{"formula": "gaseous Mo(OEt)", "case": "name: ethoxomolybdenum", "xc": "G0W0@ωB97X-D3(BJ)//ωB97X-D3(BJ)", "remark": "not checked against measurements", "binding energy of occupied level 1 (counted from the highest, with levels of like energy grouped) [eV]": 7.4, "binding energy of occupied level 2 (counted from the highest, with levels of like energy grouped) [eV]": 7.4, "binding energy of occupied level 3 (counted from the highest, with levels of like energy grouped) [eV]": 8.1, "binding energy of occupied level 4 (counted from the highest, with levels of like energy grouped) [eV]": 8.5, "binding energy of occupied level 5 (counted from the highest, with levels of like energy grouped) [eV]": 9.8, "binding energy of occupied level 6 (counted from the highest, with levels of like energy grouped) [eV]": 10.1}
{"formula": "gaseous BaF2", "case": "name: barium difluoride", "xc": "G0W0@ωB97X-D3(BJ)//ωB97X-D3(BJ)", "binding energy of occupied level 1 (counted from the highest, with levels of like energy grouped) [eV]": 11.4}
{"formula": "gaseous MgCl(NEt2)", "case": "name: chloro(diethylamido)magnesium", "xc": "G0W0@ωB97X-D3(BJ)//ωB97X-D3(BJ)", "binding energy of occupied level 1 (counted from the highest, with levels of like energy grouped) [eV]": 7.9}
{"formula": "gaseous HfCl2(OtBu)", "case": "name: (tert-butoxo)dichlorohafnium", "xc": "G0W0@ωB97X-D3(BJ)//ωB97X-D3(BJ)", "remark": "not checked against measurements", "binding energy of occupied level 1 (counted from the highest, with levels of like energy grouped) [eV]": 7.2, "binding energy of occupied level 2 (counted from the highest, with levels of like energy grouped) [eV]": 11.1, "binding energy of occupied level 3 (counted from the highest, with levels of like energy grouped) [eV]": 11.8, "binding energy of occupied level 4 (counted from the highest, with levels of like energy grouped) [eV]": 11.9, "binding energy of occupied level 5 (counted from the highest, with levels of like energy grouped) [eV]": 12.6, "binding energy of occupied level 6 (counted from the highest, with levels of like energy grouped) [eV]": 13.1}
{"formula": "gaseous TaH2Cl", "case": "name: chlorodihydridotantalum", "xc": "G0W0@ωB97X-D3(BJ)//ωB97X-D3(BJ)", "remark": "not checked against measurements", "binding energy of occupied level 1 (counted from the highest, with levels of like energy grouped) [eV]": 7.9, "binding energy of occupied level 2 (counted from the highest, with levels of like energy grouped) [eV]": 8.5, "binding energy of occupied level 3 (counted from the highest, with levels of like energy grouped) [eV]": 11.1, "binding energy of occupied level 4 (counted from the highest, with levels of like energy grouped) [eV]": 11.7, "binding energy of occupied level 5 (counted from the highest, with levels of like energy grouped) [eV]": 12.0, "binding energy of occupied level 6 (counted from the highest, with levels of like energy grouped) [eV]": 12.7}
{"formula": "gaseous Ru(CO)4(PH3)", "case": "name: tetracarbonyl(phosphine)ruthenium", "xc": "G0W0@ωB97X-D3(BJ)//ωB97X-D3(BJ)", "remark": "not checked against measurements", "binding energy of occupied level 1 (counted from the highest, with levels of like energy grouped) [eV]": 7.8, "binding energy of occupied level 2 (counted from the highest, with levels of like energy grouped) [eV]": 8.0, "binding energy of occupied level 3 (counted from the highest, with levels of like energy grouped) [eV]": 9.7, "binding energy of occupied level 4 (counted from the highest, with levels of like energy grouped) [eV]": 10.0, "binding energy of occupied level 5 (counted from the highest, with levels of like energy grouped) [eV]": 12.4, "binding energy of occupied level 6 (counted from the highest, with levels of like energy grouped) [eV]": 14.0}
{"formula": "gaseous TaF4(OiPr)", "case": "name: tetrafluoro(isopropoxo)tantalum", "xc": "G0W0@ωB97X-D3(BJ)//ωB97X-D3(BJ)", "remark": "not checked against measurements", "binding energy of occupied level 1 (counted from the highest, with levels of like energy grouped) [eV]": 12.3, "binding energy of occupied level 2 (counted from the highest, with levels of like energy grouped) [eV]": 12.4, "binding energy of occupied level 3 (counted from the highest, with levels of like energy grouped) [eV]": 13.9, "binding energy of occupied level 4 (counted from the highest, with levels of like energy grouped) [eV]": 14.0, "binding energy of occupied level 5 (counted from the highest, with levels of like energy grouped) [eV]": 14.2, "binding energy of occupied level 6 (counted from the highest, with levels of like energy grouped) [eV]": 14.6}
{"formula": "gaseous WI6", "case": "name: tungsten hexaiodide", "xc": "G0W0@ωB97X-D3(BJ)//ωB97X-D3(BJ)", "remark": "not checked against measurements", "binding energy of occupied level 1 (counted from the highest, with levels of like energy grouped) [eV]": 8.6, "binding energy of occupied level 2 (counted from the highest, with levels of like energy grouped) [eV]": 9.1, "binding energy of occupied level 3 (counted from the highest, with levels of like energy grouped) [eV]": 9.5, "binding energy of occupied level 4 (counted from the highest, with levels of like energy grouped) [eV]": 11.4, "binding energy of occupied level 5 (counted from the highest, with levels of like energy grouped) [eV]": 12.0, "binding energy of occupied level 6 (counted from the highest, with levels of like energy grouped) [eV]": 12.5}
{"formula": "gaseous ZrCp(NMe2)", "case": "name: (cyclopentadienyl)(dimethylamido)zirconium", "xc": "G0W0@ωB97X-D3(BJ)//ωB97X-D3(BJ)", "remark": "not checked against measurements", "binding energy of occupied level 1 (counted from the highest, with levels of like energy grouped) [eV]": 5.6, "binding energy of occupied level 2 (counted from the highest, with levels of like energy grouped) [eV]": 5.9, "binding energy of occupied level 3 (counted from the highest, with levels of like energy grouped) [eV]": 8.0, "binding energy of occupied level 4 (counted from the highest, with levels of like energy grouped) [eV]": 8.8, "binding energy of occupied level 5 (counted from the highest, with levels of like energy grouped) [eV]": 9.1, "binding energy of occupied level 6 (counted from the highest, with levels of like energy grouped) [eV]": 10.7}
{"formula": "gaseous Nb(NtBu)Br", "case": "name: bromo(tert-butylimido)niobium", "xc": "G0W0@ωB97X-D3(BJ)//ωB97X-D3(BJ)", "remark": "not checked against measurements", "binding energy of occupied level 1 (counted from the highest, with levels of like energy grouped) [eV]": 7.2, "binding energy of occupied level 2 (counted from the highest, with levels of like energy grouped) [eV]": 7.3, "binding energy of occupied level 3 (counted from the highest, with levels of like energy grouped) [eV]": 9.5, "binding energy of occupied level 4 (counted from the highest, with levels of like energy grouped) [eV]": 9.7, "binding energy of occupied level 5 (counted from the highest, with levels of like energy grouped) [eV]": 10.4, "binding energy of occupied level 6 (counted from the highest, with levels of like energy grouped) [eV]": 10.5}
{"formula": "gaseous ZnH(OSiMe3)", "case": "name: hydrido(trimethylsiloxo)zinc", "xc": "G0W0@ωB97X-D3(BJ)//ωB97X-D3(BJ)", "binding energy of occupied level 1 (counted from the highest, with levels of like energy grouped) [eV]": 10.1}
{"formula": "gaseous Al(O)H", "case": "name: hydridooxoaluminium", "xc": "G0W0@ωB97X-D3(BJ)//ωB97X-D3(BJ)", "binding energy of occupied level 1 (counted from the highest, with levels of like energy grouped) [eV]": 10.1}
{"formula": "gaseous XeF", "case": "name: xenon monofluoride", "xc": "G0W0@ωB97X-D3(BJ)//ωB97X-D3(BJ)", "remark": "not checked against measurements", "binding energy of occupied level 1 (counted from the highest, with levels of like energy grouped) [eV]": 12.1, "binding energy of occupied level 2 (counted from the highest, with levels of like energy grouped) [eV]": 12.6, "binding energy of occupied level 3 (counted from the highest, with levels of like energy grouped) [eV]": 12.9, "binding energy of occupied level 4 (counted from the highest, with levels of like energy grouped) [eV]": 13.2, "binding energy of occupied level 5 (counted from the highest, with levels of like energy grouped) [eV]": 14.1, "binding energy of occupied level 6 (counted from the highest, with levels of like energy grouped) [eV]": 14.8}
{"formula": "gaseous Mg(iPr)Cl", "case": "name: chloro(isopropyl)magnesium", "xc": "G0W0@ωB97X-D3(BJ)//ωB97X-D3(BJ)", "binding energy of occupied level 1 (counted from the highest, with levels of like energy grouped) [eV]": 8.9}
{"formula": "gaseous SiH2(OiPr)", "case": "name: dihydrido(isopropoxo)silicon", "xc": "G0W0@ωB97X-D3(BJ)//ωB97X-D3(BJ)", "remark": "not checked against measurements", "binding energy of occupied level 1 (counted from the highest, with levels of like energy grouped) [eV]": 8.1, "binding energy of occupied level 2 (counted from the highest, with levels of like energy grouped) [eV]": 11.1, "binding energy of occupied level 3 (counted from the highest, with levels of like energy grouped) [eV]": 11.4, "binding energy of occupied level 4 (counted from the highest, with levels of like energy grouped) [eV]": 11.8, "binding energy of occupied level 5 (counted from the highest, with levels of like energy grouped) [eV]": 12.3, "binding energy of occupied level 6 (counted from the highest, with levels of like energy grouped) [eV]": 13.2}
{"formula": "gaseous GeH3(NMe2)", "case": "name: (dimethylamino)germane", "xc": "G0W0@ωB97X-D3(BJ)//ωB97X-D3(BJ)", "binding energy of occupied level 1 (counted from the highest, with levels of like energy grouped) [eV]": 8.7, "binding energy of occupied level 2 (counted from the highest, with levels of like energy grouped) [eV]": 11.9, "binding energy of occupied level 3 (counted from the highest, with levels of like energy grouped) [eV]": 12.3, "binding energy of occupied level 4 (counted from the highest, with levels of like energy grouped) [eV]": 12.4, "binding energy of occupied level 5 (counted from the highest, with levels of like energy grouped) [eV]": 13.2, "binding energy of occupied level 6 (counted from the highest, with levels of like energy grouped) [eV]": 13.9}
{"formula": "gaseous VCl3(SH)", "case": "name: trichloro(sulfanyl)vanadium", "xc": "G0W0@ωB97X-D3(BJ)//ωB97X-D3(BJ)", "remark": "not checked against measurements", "binding energy of occupied level 1 (counted from the highest, with levels of like energy grouped) [eV]": 9.8, "binding energy of occupied level 2 (counted from the highest, with levels of like energy grouped) [eV]": 10.5, "binding energy of occupied level 3 (counted from the highest, with levels of like energy grouped) [eV]": 10.6, "binding energy of occupied level 4 (counted from the highest, with levels of like energy grouped) [eV]": 11.8, "binding energy of occupied level 5 (counted from the highest, with levels of like energy grouped) [eV]": 12.0, "binding energy of occupied level 6 (counted from the highest, with levels of like energy grouped) [eV]": 12.3}
{"formula": "gaseous CoBr2", "case": "name: cobalt dibromide", "xc": "G0W0@ωB97X-D3(BJ)//ωB97X-D3(BJ)", "remark": "not checked against measurements", "binding energy of occupied level 1 (counted from the highest, with levels of like energy grouped) [eV]": 10.9, "binding energy of occupied level 2 (counted from the highest, with levels of like energy grouped) [eV]": 11.1, "binding energy of occupied level 3 (counted from the highest, with levels of like energy grouped) [eV]": 11.1, "binding energy of occupied level 4 (counted from the highest, with levels of like energy grouped) [eV]": 11.3, "binding energy of occupied level 5 (counted from the highest, with levels of like energy grouped) [eV]": 11.3, "binding energy of occupied level 6 (counted from the highest, with levels of like energy grouped) [eV]": 11.4}
{"formula": "gaseous Cr(CO)5(SMe2)", "case": "name: pentacarbonyl(dimethyl sulfide)chromium", "xc": "G0W0@ωB97X-D3(BJ)//ωB97X-D3(BJ)", "remark": "not checked against measurements", "binding energy of occupied level 1 (counted from the highest, with levels of like energy grouped) [eV]": 7.4, "binding energy of occupied level 2 (counted from the highest, with levels of like energy grouped) [eV]": 7.7, "binding energy of occupied level 3 (counted from the highest, with levels of like energy grouped) [eV]": 10.2, "binding energy of occupied level 4 (counted from the highest, with levels of like energy grouped) [eV]": 12.4, "binding energy of occupied level 5 (counted from the highest, with levels of like energy grouped) [eV]": 13.6, "binding energy of occupied level 6 (counted from the highest, with levels of like energy grouped) [eV]": 13.6}
{"formula": "gaseous GeMe4", "case": "name: tetramethylgermane", "xc": "G0W0@ωB97X-D3(BJ)//ωB97X-D3(BJ)", "binding energy of occupied level 1 (counted from the highest, with levels of like energy grouped) [eV]": 10.5, "binding energy of occupied level 2 (counted from the highest, with levels of like energy grouped) [eV]": 13.6, "binding energy of occupied level 3 (counted from the highest, with levels of like energy grouped) [eV]": 14.0, "binding energy of occupied level 4 (counted from the highest, with levels of like energy grouped) [eV]": 14.4, "binding energy of occupied level 5 (counted from the highest, with levels of like energy grouped) [eV]": 16.0}
{"formula": "gaseous MoCl2", "case": "name: molybdenum dichloride", "xc": "G0W0@ωB97X-D3(BJ)//ωB97X-D3(BJ)", "remark": "not checked against measurements", "binding energy of occupied level 1 (counted from the highest, with levels of like energy grouped) [eV]": 8.8, "binding energy of occupied level 2 (counted from the highest, with levels of like energy grouped) [eV]": 9.1, "binding energy of occupied level 3 (counted from the highest, with levels of like energy grouped) [eV]": 9.9, "binding energy of occupied level 4 (counted from the highest, with levels of like energy grouped) [eV]": 11.8, "binding energy of occupied level 5 (counted from the highest, with levels of like energy grouped) [eV]": 12.2, "binding energy of occupied level 6 (counted from the highest, with levels of like energy grouped) [eV]": 12.7}
{"formula": "gaseous AlMe(SH)", "case": "name: methyl(sulfanyl)aluminium", "xc": "G0W0@ωB97X-D3(BJ)//ωB97X-D3(BJ)", "remark": "not checked against measurements", "binding energy of occupied level 1 (counted from the highest, with levels of like energy grouped) [eV]": 7.8, "binding energy of occupied level 2 (counted from the highest, with levels of like energy grouped) [eV]": 10.0, "binding energy of occupied level 3 (counted from the highest, with levels of like energy grouped) [eV]": 10.5, "binding energy of occupied level 4 (counted from the highest, with levels of like energy grouped) [eV]": 11.0, "binding energy of occupied level 5 (counted from the highest, with levels of like energy grouped) [eV]": 12.3, "binding energy of occupied level 6 (counted from the highest, with levels of like energy grouped) [eV]": 12.9}
{"formula": "gaseous ReF", "case": "name: rhenium monofluoride", "xc": "G0W0@ωB97X-D3(BJ)//ωB97X-D3(BJ)", "remark": "not checked against measurements; a ground state's spin is unsure", "binding energy of occupied level 1 (counted from the highest, with levels of like energy grouped) [eV]": 7.5, "binding energy of occupied level 2 (counted from the highest, with levels of like energy grouped) [eV]": 9.6, "binding energy of occupied level 3 (counted from the highest, with levels of like energy grouped) [eV]": 10.0, "binding energy of occupied level 4 (counted from the highest, with levels of like energy grouped) [eV]": 10.5, "binding energy of occupied level 5 (counted from the highest, with levels of like energy grouped) [eV]": 14.7, "binding energy of occupied level 6 (counted from the highest, with levels of like energy grouped) [eV]": 15.5}
{"formula": "gaseous ReO2Cl2", "case": "name: dichlorodioxorhenium", "xc": "G0W0@ωB97X-D3(BJ)//ωB97X-D3(BJ)", "remark": "not checked against measurements", "binding energy of occupied level 1 (counted from the highest, with levels of like energy grouped) [eV]": 9.3, "binding energy of occupied level 2 (counted from the highest, with levels of like energy grouped) [eV]": 12.0, "binding energy of occupied level 3 (counted from the highest, with levels of like energy grouped) [eV]": 12.4, "binding energy of occupied level 4 (counted from the highest, with levels of like energy grouped) [eV]": 12.6, "binding energy of occupied level 5 (counted from the highest, with levels of like energy grouped) [eV]": 13.1, "binding energy of occupied level 6 (counted from the highest, with levels of like energy grouped) [eV]": 13.1}
{"formula": "gaseous disilazane", "xc": "G0W0@ωB97X-D3(BJ)//ωB97X-D3(BJ)", "binding energy of occupied level 1 (counted from the highest, with levels of like energy grouped) [eV]": 10.1, "binding energy of occupied level 2 (counted from the highest, with levels of like energy grouped) [eV]": 12.3, "binding energy of occupied level 3 (counted from the highest, with levels of like energy grouped) [eV]": 12.6, "binding energy of occupied level 4 (counted from the highest, with levels of like energy grouped) [eV]": 12.8, "binding energy of occupied level 5 (counted from the highest, with levels of like energy grouped) [eV]": 13.4, "binding energy of occupied level 6 (counted from the highest, with levels of like energy grouped) [eV]": 13.6}
{"formula": "gaseous WCl5(OEt)", "case": "name: pentachloro(ethoxo)tungsten", "xc": "G0W0@ωB97X-D3(BJ)//ωB97X-D3(BJ)", "remark": "not checked against measurements", "binding energy of occupied level 1 (counted from the highest, with levels of like energy grouped) [eV]": 10.8, "binding energy of occupied level 2 (counted from the highest, with levels of like energy grouped) [eV]": 11.5, "binding energy of occupied level 3 (counted from the highest, with levels of like energy grouped) [eV]": 11.7, "binding energy of occupied level 4 (counted from the highest, with levels of like energy grouped) [eV]": 11.7, "binding energy of occupied level 5 (counted from the highest, with levels of like energy grouped) [eV]": 11.9, "binding energy of occupied level 6 (counted from the highest, with levels of like energy grouped) [eV]": 13.1}
{"formula": "gaseous RuEt(CO)", "case": "name: carbonyl(ethyl)ruthenium", "xc": "G0W0@ωB97X-D3(BJ)//ωB97X-D3(BJ)", "remark": "not checked against measurements", "binding energy of occupied level 1 (counted from the highest, with levels of like energy grouped) [eV]": 7.2, "binding energy of occupied level 2 (counted from the highest, with levels of like energy grouped) [eV]": 7.7, "binding energy of occupied level 3 (counted from the highest, with levels of like energy grouped) [eV]": 7.9, "binding energy of occupied level 4 (counted from the highest, with levels of like energy grouped) [eV]": 7.9, "binding energy of occupied level 5 (counted from the highest, with levels of like energy grouped) [eV]": 8.2, "binding energy of occupied level 6 (counted from the highest, with levels of like energy grouped) [eV]": 8.5}
{"formula": "gaseous Te(NHMe)(NEtMe)", "case": "name: (ethylmethylamido)(methylamido)tellurium", "xc": "G0W0@ωB97X-D3(BJ)//ωB97X-D3(BJ)", "binding energy of occupied level 1 (counted from the highest, with levels of like energy grouped) [eV]": 7.9}
{"formula": "gaseous Ti(NMe2)(OH)3", "case": "name: (dimethylamido)trihydroxotitanium", "xc": "G0W0@ωB97X-D3(BJ)//ωB97X-D3(BJ)", "remark": "not checked against measurements", "binding energy of occupied level 1 (counted from the highest, with levels of like energy grouped) [eV]": 8.7, "binding energy of occupied level 2 (counted from the highest, with levels of like energy grouped) [eV]": 11.0, "binding energy of occupied level 3 (counted from the highest, with levels of like energy grouped) [eV]": 11.4, "binding energy of occupied level 4 (counted from the highest, with levels of like energy grouped) [eV]": 11.5, "binding energy of occupied level 5 (counted from the highest, with levels of like energy grouped) [eV]": 11.8, "binding energy of occupied level 6 (counted from the highest, with levels of like energy grouped) [eV]": 12.2}
{"formula": "gaseous W(CO)3(NH3)", "case": "name: amminetricarbonyltungsten", "xc": "G0W0@ωB97X-D3(BJ)//ωB97X-D3(BJ)", "remark": "not checked against measurements", "binding energy of occupied level 1 (counted from the highest, with levels of like energy grouped) [eV]": 7.2, "binding energy of occupied level 2 (counted from the highest, with levels of like energy grouped) [eV]": 7.4, "binding energy of occupied level 3 (counted from the highest, with levels of like energy grouped) [eV]": 13.2, "binding energy of occupied level 4 (counted from the highest, with levels of like energy grouped) [eV]": 13.6, "binding energy of occupied level 5 (counted from the highest, with levels of like energy grouped) [eV]": 13.9, "binding energy of occupied level 6 (counted from the highest, with levels of like energy grouped) [eV]": 14.3}
{"formula": "gaseous As(NH2)", "case": "name: amidoarsenic", "xc": "G0W0@ωB97X-D3(BJ)//ωB97X-D3(BJ)", "remark": "not checked against measurements; a ground state's spin is unsure", "binding energy of occupied level 1 (counted from the highest, with levels of like energy grouped) [eV]": 7.9, "binding energy of occupied level 2 (counted from the highest, with levels of like energy grouped) [eV]": 9.0, "binding energy of occupied level 3 (counted from the highest, with levels of like energy grouped) [eV]": 10.4, "binding energy of occupied level 4 (counted from the highest, with levels of like energy grouped) [eV]": 11.5, "binding energy of occupied level 5 (counted from the highest, with levels of like energy grouped) [eV]": 12.3, "binding energy of occupied level 6 (counted from the highest, with levels of like energy grouped) [eV]": 13.3}
{"formula": "gaseous Nb(iPr)F4", "case": "name: tetrafluoro(isopropyl)niobium", "xc": "G0W0@ωB97X-D3(BJ)//ωB97X-D3(BJ)", "remark": "not checked against measurements", "binding energy of occupied level 1 (counted from the highest, with levels of like energy grouped) [eV]": 10.4, "binding energy of occupied level 2 (counted from the highest, with levels of like energy grouped) [eV]": 13.0, "binding energy of occupied level 3 (counted from the highest, with levels of like energy grouped) [eV]": 14.2, "binding energy of occupied level 4 (counted from the highest, with levels of like energy grouped) [eV]": 14.6, "binding energy of occupied level 5 (counted from the highest, with levels of like energy grouped) [eV]": 14.7, "binding energy of occupied level 6 (counted from the highest, with levels of like energy grouped) [eV]": 14.7}